First-principles data

[r2SCAN molecular dynamics] clean (10-10) surface of GaN, recoil ejection of N from the surface, kick 50° from the outward normal at a random open azimuth to the N atom, which has 3 N-Ga bonds to the surface and is outermost, 0.99 nm² cell at 0 K (remark: not checked against measurements): estimated outward translational energy of the desorbed N atom after a recoil of 8.592 eV = 0.27 eV, estimated outward translational energy of the desorbed N atom after a recoil of 9.288 eV = 0.74 eV, estimated outward translational energy of the desorbed N atom after a recoil of 15.48 eV = 4.14 eV